Relaxed structures from a DFT study of the ligand transfer F* + HI → I* + HF, which hands I to a top Hf atom (originally bonded to 6 F) on amorphous HfF4

They can include metastable forms and reference structures, such as a clean host or a free molecule. Learned potentials proposed many of the starting structures, and made any amorphous part.

A slab (F84HHf21I), relaxed in r2SCAN+rVV10 with the first 41 atoms held:
107
Lattice="11.8 0 0 0 11.8 0 0 0 25" pbc="T T F"
F 5.717 9.584 6
F 1.492 7.548 6.907
F 9.397 2.659 7.144
F 1.214 11.111 7.293
F 5.964 4.958 7.647
F 2.848 3.16 7.697
F 9.274 11.02 7.718
F 5.382 11.571 7.737
F 3.58 6.214 7.822
F 3.494 8.928 7.803
Hf 5.394 9.531 7.841
F 5.854 7.575 8.051
F 11.416 1.073 8.326
F 5.754 2.096 8.572
F 0.294 3.442 8.555
F 7.288 9.639 8.612
F 8.407 6.707 8.658
Hf 2.073 7.484 8.687
Hf 10.201 2.698 8.822
F 10.072 4.825 8.817
F 11.653 7.276 8.796
F 3.118 0.094 8.944
F 1.584 5.478 9.087
Hf 5.205 5.897 9.073
Hf 1.021 11.507 9.11
F 1.482 9.423 9.271
Hf 2.189 3.504 9.42
Hf 8.826 10.73 9.517
Hf 5.036 0.693 9.615
F 9.318 0.978 9.594
F 9.474 8.8 9.646
Hf 9.971 6.732 9.745
F 4.931 10.3 9.732
F 11.016 10.793 9.744
F 8.427 3.249 9.844
F 3.878 7.447 9.807
F 1.375 1.622 9.867
F 7.02 11.754 9.894
F 3.743 4.77 10.005
F 3.712 2.307 10.123
F 6.196 4.356 10.172
F 6.269 6.868 10.519
F 10.862 2.748 10.871
F 1.653 7.365 10.863
F 10.894 5.304 10.993
F 1.696 11.218 11.126
F 6.039 1.946 11.172
F 1.319 3.738 11.308
F 8.667 6.678 11.321
F 11.065 7.729 11.278
F 4.119 0.252 11.483
F 7.356 8.965 11.473
Hf 7.362 3.427 11.553
F 9.019 11.057 11.597
F 8.424 1.673 12.035
F 11.298 0.336 12.138
F 9.172 4.094 12.258
F 6.9 5.225 12.366
Hf 11.378 3.969 12.47
Hf 6.956 7.35 12.452
F 2.256 9.23 12.509
F 4.907 7.193 12.623
F 0.736 5.683 12.694
Hf 0.794 7.744 12.655
Hf 2.83 11.166 12.793
F 11.48 9.484 12.869
F 4.581 10.117 12.873
Hf 9.68 0.486 13.127
F 2.387 1.365 13.117
F 4.225 4.517 13.308
F 10.59 2.349 13.439
F 6.805 3.002 13.508
F 2.517 6.943 13.605
F 10.948 7.144 13.743
F 4.643 1.581 13.822
F 1.194 3.427 13.76
F 8.487 7.226 13.793
F 6.628 8.906 13.879
F 9.424 10.447 14.047
F 6.548 11.602 13.954
F 1.224 11.028 14.061
F 10.687 4.795 14.211
Hf 3.131 2.949 14.353
F 6.209 6.379 14.413
Hf 4.218 6.317 14.505
F 8.395 1.269 14.63
F 0.941 8.53 14.701
F 10.911 0.249 14.813
F 3.55 11.069 14.784
F 4.236 8.418 14.883
Hf 11.351 10.022 14.934
Hf 5.392 10.152 14.876
Hf 6.414 1.719 15.068
F 2.87 4.814 15.217
Hf 9.763 6.368 15.252
F 8.442 4.997 15.353
F 4.959 3.181 15.481
F 10.138 8.509 15.615
F 2.555 2.038 15.874
F 5.509 0.186 16.05
F 4.545 6.335 16.381
F 6.11 9.5 16.495
F 11.039 6.087 16.614
F 7.122 2.312 16.694
F 0.108 10.338 16.699
H 6.573 6.677 17.063
I 8 7.118 17.707

A slab (F84HHf21I), relaxed in r2SCAN+rVV10 with the first 41 atoms held:
107
Lattice="11.8 0 0 0 11.8 0 0 0 25" pbc="T T F"
F 5.717 9.584 6
F 1.492 7.548 6.907
F 9.397 2.659 7.144
F 1.214 11.111 7.293
F 5.964 4.958 7.647
F 2.848 3.16 7.697
F 9.274 11.02 7.718
F 5.382 11.571 7.737
F 3.58 6.214 7.822
F 3.494 8.928 7.803
Hf 5.394 9.531 7.841
F 5.854 7.575 8.051
F 11.416 1.073 8.326
F 5.754 2.096 8.572
F 0.294 3.442 8.555
F 7.288 9.639 8.612
F 8.407 6.707 8.658
Hf 2.073 7.484 8.687
Hf 10.201 2.698 8.822
F 10.072 4.825 8.817
F 11.653 7.276 8.796
F 3.118 0.094 8.944
F 1.584 5.478 9.087
Hf 5.205 5.897 9.073
Hf 1.021 11.507 9.11
F 1.482 9.423 9.271
Hf 2.189 3.504 9.42
Hf 8.826 10.73 9.517
Hf 5.036 0.693 9.615
F 9.318 0.978 9.594
F 9.474 8.8 9.646
Hf 9.971 6.732 9.745
F 4.931 10.3 9.732
F 11.016 10.793 9.744
F 8.427 3.249 9.844
F 3.878 7.447 9.807
F 1.375 1.622 9.867
F 7.02 11.754 9.894
F 3.743 4.77 10.005
F 3.712 2.307 10.123
F 6.196 4.356 10.172
F 6.27 6.845 10.541
F 10.865 2.772 10.872
F 1.656 7.326 10.862
F 10.916 5.329 10.99
F 1.726 11.217 11.13
F 6.021 1.927 11.169
F 11.085 7.771 11.24
F 1.294 3.808 11.308
F 8.681 6.643 11.332
F 4.154 0.239 11.479
Hf 7.342 3.402 11.539
F 7.4 8.901 11.546
F 9.024 11.043 11.598
F 8.41 1.653 12.019
F 11.29 0.406 12.1
F 9.146 4.088 12.202
F 6.869 5.172 12.384
Hf 11.33 3.99 12.478
Hf 6.979 7.278 12.502
F 2.312 9.224 12.491
Hf 0.802 7.778 12.63
F 4.946 7.166 12.663
F 0.615 5.719 12.829
F 11.587 9.585 12.81
Hf 2.892 11.147 12.791
F 4.639 10.091 12.871
F 2.374 1.361 13.045
Hf 9.682 0.487 13.113
F 4.174 4.449 13.295
F 10.513 2.386 13.448
F 6.787 2.953 13.504
F 2.519 6.924 13.535
F 1.104 3.388 13.749
F 10.864 7.376 13.656
F 4.61 1.498 13.806
F 8.465 6.928 13.869
F 6.688 8.802 13.944
F 9.49 10.43 14.034
F 6.543 11.537 13.959
F 1.287 11.06 14.072
F 10.426 4.885 14.164
Hf 3.083 2.9 14.313
F 6.133 6.215 14.495
Hf 4.162 6.268 14.536
F 8.367 1.209 14.61
F 0.971 8.544 14.672
F 10.952 0.279 14.766
F 3.592 11.017 14.788
F 4.242 8.389 14.873
Hf 5.426 10.067 14.909
Hf 11.419 10.065 14.904
Hf 6.372 1.652 15.043
F 2.784 4.741 15.173
Hf 9.98 6.523 15.337
F 4.889 3.092 15.464
F 10.179 8.57 15.704
F 2.453 1.994 15.824
F 5.531 0.131 16.076
F 11.613 6.286 16.251
F 4.247 6.36 16.408
F 6.201 9.453 16.505
F 7.129 2.37 16.605
F 8.584 6.219 16.559
F 0.181 10.41 16.655
H 0.085 3.179 17.035
I 10.274 3.103 17.152

A slab (F84HHf21I), relaxed in r2SCAN+rVV10 with the first 41 atoms held:
107
Lattice="11.8 0 0 0 11.8 0 0 0 25" pbc="T T F"
F 5.717 9.584 6
F 1.492 7.548 6.907
F 9.397 2.659 7.144
F 1.214 11.111 7.293
F 5.964 4.958 7.647
F 2.848 3.16 7.697
F 9.274 11.02 7.718
F 5.382 11.571 7.737
F 3.58 6.214 7.822
F 3.494 8.928 7.803
Hf 5.394 9.531 7.841
F 5.854 7.575 8.051
F 11.416 1.073 8.326
F 5.754 2.096 8.572
F 0.294 3.442 8.555
F 7.288 9.639 8.612
F 8.407 6.707 8.658
Hf 2.073 7.484 8.687
Hf 10.201 2.698 8.822
F 10.072 4.825 8.817
F 11.653 7.276 8.796
F 3.118 0.094 8.944
F 1.584 5.478 9.087
Hf 5.205 5.897 9.073
Hf 1.021 11.507 9.11
F 1.482 9.423 9.271
Hf 2.189 3.504 9.42
Hf 8.826 10.73 9.517
Hf 5.036 0.693 9.615
F 9.318 0.978 9.594
F 9.474 8.8 9.646
Hf 9.971 6.732 9.745
F 4.931 10.3 9.732
F 11.016 10.793 9.744
F 8.427 3.249 9.844
F 3.878 7.447 9.807
F 1.375 1.622 9.867
F 7.02 11.754 9.894
F 3.743 4.77 10.005
F 3.712 2.307 10.123
F 6.196 4.356 10.172
F 6.272 6.843 10.542
F 10.865 2.771 10.873
F 1.659 7.325 10.861
F 10.914 5.328 10.991
F 1.723 11.216 11.13
F 6.019 1.926 11.169
F 11.088 7.773 11.234
F 1.293 3.809 11.308
F 8.684 6.644 11.336
F 4.151 0.238 11.476
Hf 7.341 3.401 11.538
F 7.4 8.899 11.55
F 9.023 11.045 11.597
F 8.405 1.651 12.02
F 11.287 0.408 12.105
F 9.145 4.086 12.202
F 6.871 5.17 12.387
Hf 11.33 3.989 12.48
Hf 6.981 7.276 12.507
F 2.315 9.225 12.489
Hf 0.802 7.78 12.627
F 4.947 7.164 12.661
F 0.612 5.719 12.832
F 11.588 9.588 12.803
Hf 2.89 11.149 12.791
F 4.64 10.096 12.871
F 2.371 1.365 13.034
Hf 9.678 0.489 13.115
F 4.176 4.444 13.293
F 10.507 2.387 13.45
F 6.783 2.947 13.502
F 2.52 6.923 13.533
F 10.858 7.383 13.643
F 1.1 3.385 13.748
F 4.603 1.484 13.804
F 8.465 6.931 13.882
F 6.686 8.801 13.945
F 9.486 10.43 14.027
F 6.548 11.535 13.964
F 1.28 11.069 14.065
F 10.422 4.887 14.162
Hf 3.075 2.894 14.313
F 6.134 6.216 14.492
Hf 4.161 6.26 14.531
F 8.367 1.22 14.619
F 0.972 8.549 14.663
F 10.942 0.279 14.771
F 3.579 11 14.788
F 4.242 8.381 14.872
Hf 5.42 10.06 14.909
Hf 11.417 10.067 14.898
Hf 6.361 1.64 15.035
F 2.781 4.735 15.169
Hf 9.996 6.527 15.333
F 4.894 3.089 15.454
F 10.169 8.576 15.696
F 2.476 1.965 15.817
F 5.514 0.122 16.069
F 11.661 6.345 16.204
F 4.25 6.347 16.402
F 6.197 9.449 16.506
F 7.105 2.323 16.626
F 8.627 6.166 16.571
F 0.183 10.402 16.65
I 10.643 3.206 17.213
H 9.084 2.78 17.269

A slab (F83Hf21I), relaxed in r2SCAN+rVV10 with the first 41 atoms held:
105
Lattice="11.8 0 0 0 11.8 0 0 0 25" pbc="T T F"
F 5.717 9.584 6
F 1.492 7.548 6.907
F 9.397 2.659 7.144
F 1.214 11.111 7.293
F 5.964 4.958 7.647
F 2.848 3.16 7.697
F 9.274 11.02 7.718
F 5.382 11.571 7.737
F 3.58 6.214 7.822
F 3.494 8.928 7.803
Hf 5.394 9.531 7.841
F 5.854 7.575 8.051
F 11.416 1.073 8.326
F 5.754 2.096 8.572
F 0.294 3.442 8.555
F 7.288 9.639 8.612
F 8.407 6.707 8.658
Hf 2.073 7.484 8.687
Hf 10.201 2.698 8.822
F 10.072 4.825 8.817
F 11.653 7.276 8.796
F 3.118 0.094 8.944
F 1.584 5.478 9.087
Hf 5.205 5.897 9.073
Hf 1.021 11.507 9.11
F 1.482 9.423 9.271
Hf 2.189 3.504 9.42
Hf 8.826 10.73 9.517
Hf 5.036 0.693 9.615
F 9.318 0.978 9.594
F 9.474 8.8 9.646
Hf 9.971 6.732 9.745
F 4.931 10.3 9.732
F 11.016 10.793 9.744
F 8.427 3.249 9.844
F 3.878 7.447 9.807
F 1.375 1.622 9.867
F 7.02 11.754 9.894
F 3.743 4.77 10.005
F 3.712 2.307 10.123
F 6.196 4.356 10.172
F 6.277 6.844 10.537
F 10.865 2.771 10.875
F 1.664 7.328 10.864
F 10.911 5.329 10.994
F 1.722 11.215 11.131
F 6.019 1.925 11.166
F 11.094 7.776 11.227
F 1.292 3.809 11.308
F 8.686 6.654 11.339
F 4.149 0.239 11.473
Hf 7.341 3.401 11.54
F 7.39 8.906 11.547
F 9.023 11.046 11.599
F 8.408 1.652 12.016
F 11.286 0.405 12.115
F 9.147 4.086 12.207
F 6.881 5.173 12.38
Hf 11.331 3.99 12.482
Hf 6.971 7.281 12.502
F 2.315 9.232 12.499
F 4.931 7.172 12.635
Hf 0.803 7.783 12.625
F 0.612 5.719 12.828
F 11.582 9.584 12.804
Hf 2.89 11.16 12.794
F 4.646 10.112 12.874
F 2.37 1.374 13.02
Hf 9.673 0.491 13.117
F 4.179 4.449 13.275
F 10.511 2.388 13.457
F 6.773 2.941 13.497
F 2.51 6.926 13.539
F 10.854 7.37 13.629
F 1.104 3.386 13.75
F 4.596 1.461 13.814
F 8.469 6.955 13.882
F 6.678 8.806 13.94
F 9.488 10.431 14.031
F 6.568 11.526 13.983
F 1.267 11.084 14.059
F 10.431 4.874 14.185
Hf 3.082 2.894 14.308
F 6.141 6.244 14.442
Hf 4.163 6.26 14.51
F 8.373 1.238 14.615
F 0.962 8.552 14.665
F 10.932 0.288 14.784
F 3.557 10.975 14.793
F 4.237 8.373 14.866
Hf 5.412 10.062 14.912
Hf 11.418 10.078 14.898
Hf 6.368 1.636 15.046
F 2.79 4.738 15.159
Hf 9.988 6.534 15.317
F 4.901 3.099 15.436
F 10.173 8.569 15.695
F 2.492 1.944 15.801
F 5.491 0.112 16.063
F 11.667 6.295 16.129
F 4.313 6.316 16.38
F 6.182 9.428 16.505
F 7.082 2.273 16.654
F 0.179 10.396 16.654
I 8.257 5.619 17.152

A slab (F84HHf21I), relaxed in r2SCAN+rVV10 with the first 41 atoms held:
107
Lattice="11.8 0 0 0 11.8 0 0 0 25" pbc="T T F"
F 5.717 9.584 6
F 1.492 7.548 6.907
F 9.397 2.659 7.144
F 1.214 11.111 7.293
F 5.964 4.958 7.647
F 2.848 3.16 7.697
F 9.274 11.02 7.718
F 5.382 11.571 7.737
F 3.58 6.214 7.822
F 3.494 8.928 7.803
Hf 5.394 9.531 7.841
F 5.854 7.575 8.051
F 11.416 1.073 8.326
F 5.754 2.096 8.572
F 0.294 3.442 8.555
F 7.288 9.639 8.612
F 8.407 6.707 8.658
Hf 2.073 7.484 8.687
Hf 10.201 2.698 8.822
F 10.072 4.825 8.817
F 11.653 7.276 8.796
F 3.118 0.094 8.944
F 1.584 5.478 9.087
Hf 5.205 5.897 9.073
Hf 1.021 11.507 9.11
F 1.482 9.423 9.271
Hf 2.189 3.504 9.42
Hf 8.826 10.73 9.517
Hf 5.036 0.693 9.615
F 9.318 0.978 9.594
F 9.474 8.8 9.646
Hf 9.971 6.732 9.745
F 4.931 10.3 9.732
F 11.016 10.793 9.744
F 8.427 3.249 9.844
F 3.878 7.447 9.807
F 1.375 1.622 9.867
F 7.02 11.754 9.894
F 3.743 4.77 10.005
F 3.712 2.307 10.123
F 6.196 4.356 10.172
F 6.265 6.865 10.521
F 10.863 2.749 10.871
F 1.653 7.365 10.866
F 10.905 5.308 10.99
F 1.7 11.217 11.128
F 6.037 1.946 11.174
F 1.32 3.747 11.307
F 8.667 6.667 11.319
F 11.065 7.73 11.281
F 4.125 0.249 11.483
F 7.37 8.951 11.467
Hf 7.359 3.427 11.55
F 9.02 11.059 11.598
F 8.419 1.673 12.036
F 11.296 0.344 12.14
F 9.169 4.098 12.246
F 6.892 5.221 12.367
Hf 11.376 3.973 12.469
Hf 6.954 7.341 12.453
F 2.263 9.229 12.512
F 4.914 7.209 12.637
F 0.738 5.688 12.71
Hf 0.797 7.747 12.658
Hf 2.84 11.162 12.795
F 11.489 9.494 12.867
F 4.596 10.113 12.87
Hf 9.677 0.491 13.127
F 2.389 1.36 13.107
F 4.221 4.513 13.314
F 10.573 2.358 13.44
F 6.814 3.011 13.512
F 2.524 6.963 13.617
F 10.945 7.168 13.748
F 4.648 1.592 13.811
F 1.175 3.409 13.753
F 8.478 7.168 13.799
F 6.654 8.902 13.865
F 6.545 11.619 13.931
F 9.428 10.45 14.045
F 1.235 11.028 14.07
F 10.667 4.815 14.19
Hf 3.121 2.944 14.344
F 6.194 6.349 14.432
Hf 4.211 6.311 14.528
F 8.391 1.266 14.637
F 0.938 8.535 14.709
F 10.917 0.255 14.808
F 3.571 11.068 14.779
F 4.289 8.433 14.92
Hf 11.353 10.029 14.932
Hf 5.425 10.156 14.865
Hf 6.409 1.731 15.065
F 2.835 4.796 15.198
Hf 9.783 6.386 15.272
F 4.948 3.182 15.483
F 8.513 4.974 15.488
F 10.114 8.524 15.625
F 2.553 2.018 15.86
F 5.508 0.197 16.042
F 4.422 6.341 16.401
F 6.319 9.587 16.437
F 11.098 6.097 16.59
F 7.118 2.341 16.689
F 0.096 10.346 16.701
I 7.872 7.175 17.63
H 7.759 5.594 17.957
